DFT results

1. Ti2N [P4_2/mnm, No. 136], S trapped at a vacancy of Ti: RPBE on rescaled r2SCAN geometries (remark: not checked against measurements; the lowest interstitial has a host atom off its site, which may take a high barrier to reach; in the undisturbed crystal it would dissolve less, bind to vacancies more strongly and perhaps move faster) log10 of the vacancies per host atom needed to trap half of the S (100 °C) -17.9, log10 of the vacancies per host atom needed to trap half of the S (400 °C) -10.0, log10 of the vacancies per host atom needed to trap half of the S (800 °C) -6.4
2. ScAl [Pm-3m, No. 221], S trapped at a vacancy of Al: PBEsol on rescaled r2SCAN geometries (remark: not checked against measurements) log10 of the vacancies per host atom needed to trap half of the S (100 °C) -21.8, log10 of the vacancies per host atom needed to trap half of the S (400 °C) -12.5, log10 of the vacancies per host atom needed to trap half of the S (800 °C) -8.2